Compound, Symmetry, Case, Theory, Remark, Result, experiment
transition state for HfI4 + SiH3NHSiH3 → Hf(N(SiH3)2)I3 + HI in the gas phase, -, singlet path; second reactant: a molecular model of an imide bridge; surface modeled: silicon nitride, ωB97X-D3(BJ), "another of the model's groups binds in the highest saddle, which may lie too low", H-I distance (forming bond) 1.68 Å; H-I Mayer bond order (forming bond) 0.80, -
bare (110) face of NiAl, -, "C atom (bonded to H, N and 2 C; one of 2 alike) of intact adsorbed SiH3(NiPr2), at a coverage of 1.08/nm²", r²SCAN+rVV10, "partly dissociated, with a bond stretched by over 18%", bond length C-H 1.10 Å; bond length C-N 1.48 Å; shortest bond length C-C 1.52 Å; longest bond length C-C 1.53 Å; height above the adsorbate-free surface's top heavy atom 3.3 Å, -
gas-phase dissociative ionization e⁻ + HfCl2(OEt) → HfCl(OEt)⁺ + Cl + 2 e⁻, -, -, B2GP-PLYP-D3(BJ)//ωB97X-D3(BJ), not checked against measurements, thermochemical threshold energy at 0 K 11.83 eV, -
CH3C(CH2)N adsorbed on the Mo(321) surface, -, -, optB88-vdW//rev-vdW-DF2, the same calculation in rev-vdW-DF2 missed its lab check, "formation energy (against CH4(g), NH3(g) and H2(g)) 0.82 eV", -
gas-phase reaction SiH3N(C(CH3)(NCH3))(CH3) → SiH3N(C(CH3)(N))(CH3) + CH3, -, -, a collision-limit estimate on ωB97M(2)//PBE0-D3(BJ) with Lindemann falloff, not checked against measurements, "log10 of an upper bound on the rate constant in s⁻¹ (300 °C, in 100 Pa of N2) -11.7", -
hydroxylated monoclinic ZrO2(-111) with 4.5 bridging OH nm⁻², -, "reaction OH* + EtOH → OEt* + H2O (EtOH = ethanol), 10 Pa gas pressure, 1.33 nm² cell", transition-state theory on optB88-vdW//r²SCAN+rVV10, r2SCAN+rVV10 missed its lab check on sticking probabilities; an upper limit; no saddle was found, log10 of the reaction probability per collision (250 °C) 0.0, -
α-quartz SiO2, -, "defect pair of S replacing O and an O vacancy, total magnetization (μB): 1 for q = -1, 0 for q = -2, metastable minimum for q = -1", DD-r²SCAN, the same atoms are lower as another defect; it has rearranged away from the named sites; one vibration describes it poorly; such values missed their lab check, "Huang Rhys factor (charge -1, from the geometry of charge -2) 130; effective phonon energy (charge -1, along the -1/-2 configuration coordinate) 25 meV; Huang Rhys factor (charge -2, from the geometry of charge -1) 74; effective phonon energy (charge -2, along the -1/-2 configuration coordinate) 27 meV", -
diamond cubic Si, Fd-3m, "Hf on Si's site, in its lowest form at each charge", DD-r²SCAN, -, isotropic principal value of the elastic dipole (positive if it expands the crystal) (charge 0) 9.2 eV, -
"O vacancy with 2 F added, near the interface between amorphous SiO2 and the amorphous InGaZnO4 beneath it (model 2)", -, "z = 0.5 Å into amorphous InGaZnO4, with z = 0 at interface 1", hybrid DFT (HSE06), one site in one model; includes a wider rearrangement of the stack; a lower structure may be missing; not checked against measurements, binding energy (positive if bound) relative to 2 separate atoms of interstitial F 5.4 Å into the amorphous SiO2 (Fermi level at the VBM of amorphous InGaZnO4) 2.23 eV; binding energy (positive if bound) relative to 2 separate atoms of interstitial F 5.4 Å into the amorphous SiO2 (Fermi level at mid-gap of amorphous InGaZnO4) 4.85 eV; binding energy (positive if bound) relative to 2 separate atoms of interstitial F 5.4 Å into the amorphous SiO2 (Fermi level at the CBM of amorphous InGaZnO4) 6.16 eV, -
amorphous InGaZnO4, -, "Ga atom (bonded to 4 O; 2.87 Å from the defect) at interstitial H (charge -1; as H on metal; nearest metals In at 1.7 Å, Ga at 1.9 Å, Ga at 2.9 Å, In at 3.4 Å and In at 3.5 Å)", DFT (r2SCAN), such values missed their lab check; a learned potential made the glass; usually not the lowest form at this charge, quadrupole coupling C_Q of ⁷¹Ga 18.9 MHz; field-gradient asymmetry η 0.22, -
Ir3Si (iridium silicide), I4/mcm, -, rev-vdW-DF2, -, formation energy -0.35 eV/atom, formation enthalpy = -36.7 kcal/mol (298 K)
SiMe3(NMe2) adsorbed on β-Si3N4(0001) with 6.0 OH and 6.0 NH per nm², -, "not dissociated, surface concentration 0.67E14 cm-2", ωB97M-V//r²SCAN+rVV10, "not checked against measurements; the surface is metastable, as it has a lower form", adsorption energy (negative if bound) -0.90 eV, -
amorphous In-Ga-Zn oxide (In:Ga:Zn = 4:1:1), -, "In atom (neighbours O at 2.15, 2.15, 2.16, 2.18, 2.20 and 2.25 Å; nearest metal Ga at 3.14 Å; 2.71 Å from the defect) at interstitial H (charge +1; as a hydroxyl; nearest metals Zn at 2.2 Å, Zn at 2.3 Å, In at 2.7 Å, In at 2.7 Å and In at 2.8 Å)", HSE06 on r²SCAN geometries, "such values missed their lab check, which had only other elements; a learned potential made the glass; includes a lasting rearrangement of the glass", quadrupole coupling C_Q of ¹¹⁵In 89 MHz; field-gradient asymmetry η 0.55, -
otherwise clean Si(001)-2×1 with one P atom occupying the closest equivalent top site that is not bonded to the site, -, "reaction SiH2* → SiH* + H* (decomposition of an adsorbed fragment; the group's H moves to a surface Si atom that is two bonds from its site) bridging the two atoms of one dimer (Si and Si), 2.36 nm² surface cell", transition-state theory on HSE06-D3(BJ)//r²SCAN+rVV10, r2SCAN+rVV10 missed its lab check on barriers, log10 of the rate constant of crossing the barrier in s⁻¹ (400 °C) 6.9; log10 of the rate constant of crossing the barrier in s⁻¹ (600 °C) 8.3; log10 of the rate constant of crossing the barrier in s⁻¹ (800 °C) 9.2; log10 of the rate constant of crossing the barrier in s⁻¹ (1000 °C) 9.8, -
amorphous oxide of In and Ga in the atomic ratio 3:1, -, "Ga atom (neighbours O at 1.86, 1.91 and 1.97 Å; H at 1.54 Å; nearest metal In at 3.15 Å; 1.54 Å from the defect) at interstitial H (charge -1; as H on metal; nearest metals Ga at 1.5 Å, Ga at 3.0 Å, In at 3.0 Å, Ga at 3.1 Å and Ga at 3.2 Å)", DFT (r2SCAN), such values missed their lab check; a learned potential made the glass; usually not the lowest form at this charge, quadrupole coupling C_Q of ⁷¹Ga 29.9 MHz; field-gradient asymmetry η 0.83, -
α-Al2O3, R-3c, "defect pair of Mg replacing Al and an O vacancy, lowest-energy structure taken separately for each charge", DD-r²SCAN, not checked against measurements, "lowest principal value of the elastic dipole (positive if it expands the crystal) (charge -1, Fermi level at the valence band top) -1.2 eV; middle principal value of the elastic dipole (positive if it expands the crystal) (charge -1, Fermi level at the valence band top) 7.7 eV; highest principal value of the elastic dipole (positive if it expands the crystal) (charge -1, Fermi level at the valence band top) 9.4 eV", -
"Sb–Os pair (neutral atoms, isolated)", -, "lowest electronic state found, unrestricted calculation", scalar-relativistic r²SCAN, -, expectation value of S² (1.5 Å apart) 0.76; expectation value of S² (1.6 Å apart) 0.76; expectation value of S² (1.8 Å apart) 0.77; expectation value of S² (2 Å apart) 0.81; expectation value of S² (2.2 Å apart) 1.01, -
SiH3SiH2 adsorbed on the Cu(111) surface, -, -, rev-vdW-DF2, this method missed its lab check, formation energy (against SiH4(g) and H2(g)) -0.81 eV, -
Ir(111) with 1.0×10¹⁴ cm⁻² Br adsorbed on the terrace, -, "etch step *IrBr2 + *Br → IrBr3(g) (the Ir is an adatom, and takes Br from the terrace), 1.02 nm² surface cell", r²SCAN+rVV10, not checked against measurements, reaction energy (to the adsorbed product in its lowest form found) 0.15 eV, -
gas-phase dissociative electron attachment e⁻ + HfPh(OMe)3 → HfPh(OMe)2 + OCH3⁻, -, -, PBE0-D3(BJ)//ωB97X-D3(BJ), not checked against measurements, thermochemical threshold energy at 0 K 3.77 eV, -
the gas-phase reaction Al(CH3CH(CH2)CH3)3 → Al(CH3CH(CH2)CH3)2(CH3) + CH3CHCH2, -, -, rev-vdW-DF2//PBE0-D3(BJ), not checked against measurements, reaction enthalpy at 298 K 75.8 kJ/mol, -
gaseous TiHF3, -, name: trifluorohydridotitanium, ωB97M-V//ωB97X-D3(BJ), -, H 1s share of the orbital emptied by vertical ionization 58 %; Ti 3d share of the orbital emptied by vertical ionization 26 %; Ti 4s share of the orbital emptied by vertical ionization 10 %; root-mean-square radius of the orbital emptied by vertical ionization 1.1 Å, -
the gas-phase ion-pair formation e⁻ + Ru(C2Me2)(CO)3 → Ru(CO)3⁻ + MeC≡CMe⁺ + e⁻, -, C2Me2: 2-butyne, B2GP-PLYP-D3(BJ)//ωB97X-D3(BJ), not checked against measurements, thermochemical threshold energy at 0 K 9.39 eV, -
a Ga dangling bond (backed by three N) with added F near the interface of SiO2 on the polar faces of GaN, -, "0.7 Å into the GaN from interface 1, the Ga face, (0001), of GaN against SiO2", hybrid DFT (HSE06), one site in one model; shallow levels aren't counted; a lower structure may be missing, stable charge across the gap of GaN 0.00 e, -